An O atom (bonded to 1 In and 2 Ga; 2.84 Å from the defect) at an O vacancy holding two H (charge 0; as two H on metals; the missing O was bonded to 3 In and 1 Zn; nearest metals In at 1.8 Å, Zn at 2.0 Å, In at 2.2 Å, In at 2.6 Å and Ga at 3.5 Å) in amorphous InGaZnO4 was studied in HSE06 on r2SCAN geometries (remark: such values missed their lab check; a learned potential made the glass; includes a lasting rearrangement of the glass), where its ¹⁷O quadrupolar coupling constant C_Q equals 3.98 MHz.